First-principles data

crystal  space group  functional  n-type DOS effective mass [mₑ]  N_c at 300 K [cm^-3]  splitting between the lowest and second-lowest conduction bands [eV]  hole effective mass [mₑ]  hole density-of-states effective mass [mₑ]  N_v at 300 K [cm^-3]
Ba3BAsS7  Pnma, orthorhombic  r2SCAN+rVV10  1.5  4.4e+19  0.00  1.4  4.1  2e+20